- TiRuGe (P4/nmm), (001) surface, 12.1 Å slab: DFT-PBEsol nearest-neighbor distance averaged over all atoms 2.580 Å, vertical distance between the film's topmost and bottommost nuclei 9.433 Å, shortest interatomic contact 2.559 Å
- MgZn4SeTe4 (Imm2), (100) surface, 8.7 Å slab: DFT-PBE nearest-neighbor distance averaged over all atoms 2.596 Å, vertical distance between the film's topmost and bottommost nuclei 7.246 Å, shortest interatomic contact 2.436 Å
- CaMg2 (P63/mmc), (10-10) surface, 10.8 Å slab: DFT-r2SCAN nearest-neighbor distance averaged over all atoms 3.228 Å, vertical distance between the film's topmost and bottommost nuclei 9.086 Å, shortest interatomic contact 3.062 Å
- MoB4 (Immm), (110) surface, 7.6 Å slab: DFT-PBEsol nearest-neighbor distance averaged over all atoms 1.823 Å, vertical distance between the film's topmost and bottommost nuclei 5.621 Å, shortest interatomic contact 1.677 Å
- In6Se3Te2S (Cm), sheet, 2 layers: PBE+D3(BJ) nearest-neighbor distance averaged over all atoms 2.657 Å, distance between the outermost atomic planes 14.08 Å, mean interlayer distance 8.484 Å
- C40 TaSi2 (P6222), (0001) surface, 13.2 Å film: DFT-PBE nearest-neighbor distance averaged over all atoms 2.590 Å, vertical distance between the film's topmost and bottommost nuclei 11.19 Å, shortest interatomic contact 2.538 Å
- TaNbN (P4/nmm), (100) surface, 4.7 Å film: DFT-PBE nearest-neighbor distance averaged over all atoms 2.079 Å, vertical distance between the film's topmost and bottommost nuclei 3.201 Å, shortest interatomic contact 2.008 Å
- 1T-IrTe2, (10-11) surface, 8.6 Å slab: DFT-PBE nearest-neighbor distance averaged over all atoms 2.616 Å, vertical distance between the film's topmost and bottommost nuclei 6.292 Å, shortest interatomic contact 2.568 Å
- Ru2Si (Pnma), (100) surface, 10.5 Å slab: DFT-r2SCAN nearest-neighbor distance averaged over all atoms 2.440 Å, vertical distance between the film's topmost and bottommost nuclei 9.628 Å, shortest interatomic contact 2.364 Å
- CoNiSi2 (Pmn21), (010) surface, 5.2 Å film: DFT-r2SCAN nearest-neighbor distance averaged over all atoms 2.252 Å, vertical distance between the film's topmost and bottommost nuclei 4.237 Å, shortest interatomic contact 2.241 Å
- Cr2NCl (P3m1), (11-20) surface, 7.8 Å slab: DFT-PBEsol (remark: doubtful) nearest-neighbor distance averaged over all atoms 1.913 Å, vertical distance between the film's topmost and bottommost nuclei 8.341 Å, shortest interatomic contact 1.710 Å
- Ti2CN (R-3m), (11-20) surface, 7.5 Å slab: DFT-PBEsol nearest-neighbor distance averaged over all atoms 2.042 Å, vertical distance between the film's topmost and bottommost nuclei 6.064 Å, shortest interatomic contact 1.981 Å